(001)-oriented SrVO3/P4mm-BaTiO3/SrVO3 heterostructure with SrO-terminated electrodes under short-circuit boundary conditions, 17 cation planes thick, ending in TiO2, cubic perovskite SrVO3 strained to fit the film, abrupt single-domain model, at the interface that the polarization points toward by r2SCAN+rVV10 (remark: not checked against measurements) => areal density of contacts from the film's Ti to the electrode's Sr 25.4 per nm², shortest length of contacts from the film's Ti to the electrode's Sr 3.39 Å, mean length of contacts from the film's Ti to the electrode's Sr 3.39 Å, areal density of contacts from the film's Ba to the electrode's Sr 6.4 per nm², shortest length of contacts from the film's Ba to the electrode's Sr 3.94 Å, mean length of contacts from the film's Ba to the electrode's Sr 3.94 Å